Computed values

chalcopyrite magnesium germanium arsenide / r²SCAN+rVV10 / net spin moment 0.00 Bohr magnetons per atom
Zr4ScN4 (space group C2/m, monoclinic), spin-orbit: if heavy / r²SCAN / r2SCAN logarithmically averaged phonon energy ħω_log, with the spin-orbit coupling correction if any 29.0 meV / London magnetic penetration depth of the defect-free crystal (r2SCAN plus any SOC correction) 66 nm / ξ0 (clean limit, r2SCAN + any SOC correction) 59 nm / superconducting gap variation across the Fermi surface (r2SCAN, SOC-corrected where applicable) 43 % / λ × mean-squared phonon energy from r2SCAN (SOC correction included, if any) 942 meV² / thermodynamic critical field μ₀H_c(T = 0 K) 65 mT
Bi3SmS6 (102) surface (space group P21/m, monoclinic) / r²SCAN+rVV10 / surface energy σ 0.52 J/m2
ZnSrSe2 (space group Amm2, orthorhombic), without spin polarization / r²SCAN+rVV10 / atomic volume 26.3 Å^3/atom
Rb5GdMo4O16 (space group P2/m) / r²SCAN+U / formation energy per atom -2.34 eV/atom
ordered Mg0.5Cd0.5S (space group Pmn21, orthorhombic) / r²SCAN+rVV10 / κ_lat along the a axis at room temperature from the phonon Boltzmann equation in r2SCAN 9.76 W/mK / b-axis κl at room temperature obtained by solving the BTE with the r²SCAN functional 6.41 W/mK / r2SCAN BTE lattice thermal conductivity along c at room temperature 7.44 W/mK / MFP below which phonons contribute 50% of κ_lat at room temperature (r²SCAN, BTE) 127.4 nm / isotope-pure κph at room temperature, averaged over directions (BTE, r2SCAN) 8.07 W/mK / Γ_4ph/Γ_total of heat-carrying phonons at room temperature (r2SCAN, BTE) 16.0 %
VNa5O5 (space group Pbcm, orthorhombic) / r²SCAN / bulk modulus B0 51 GPa
Cu3Se2S (130) surface (space group Cmcm, orthorhombic) / r²SCAN / surface energy σ 0.43 J/m2